Computed values

Formula & Space group & Functional & Result & measured \\
\hline
germanium dioxide (GeO2) & R3, #146 & r2SCAN+rVV10 & calculated energy gap 4.46 eV & GeO2 (amorphous): optical gap 5.63 eV \\
Na2LiAg3Bi2 & P6/mmm & r2SCAN+rVV10 & V/N 32.8 A^3/atom & - \\
AlHSe & P3m1, #156 & LDA & formation energy per atom -0.46 eV per atom & - \\
Lu2NiZn & Fm-3m, #225 & r2SCAN & formation energy per atom -0.38 eV per atom & - \\